According to PBEsol, Co3PdPt2 [P3m1] has a net magnetization of 1.05 μB per atom.
According to r2SCAN, CoNiSn2Sr [P4/nmm] (+1% biaxial strain in the (001) plane) has a lattice strain perpendicular to the (001) planes of -1.276 %.
According to r2SCAN+D3(BJ), AsHf2Sc [Cmcm] has a density of states N(E) averaged over approximately E_F ± 0.2 eV of 0.846 states/eV per atom.
According to PBEsol, GaN2Ti7 [Fm-3m] (remark: without LO-TO splitting) has a highest phonon wavenumber at q = 0 (without LO–TO splitting) of 651 cm⁻¹.